Simulation summary

α-cristobalite SiO2(101) with 4.9 single silanols per nm², gain peak (mostly the O-H stretch of hydrogen-bonded OH bonded to Si) in the infrared difference spectrum (after less before, reacting groups only, field normal to the surface, 20 cm-1 line width) of the step O-H* + HfCp2Cl2 → O-Hf(C5H5)2Cl* + HCl, 1.6 nm² cell by r2SCAN+rVV10 (remark: not checked against measurements; the product may have lower forms) → increase in infrared intensity per cell (equivalent single line of the same height) 160 km/mol